According to DFT-HSE06, a Rh substitutional on Ba (Rh_Ba) in tetragonal perovskite barium metatitanate (remark: the perfect host is probably unstable at 0 K; a charge may not be stable) has a maximum stable charge state, q_max of 3 e.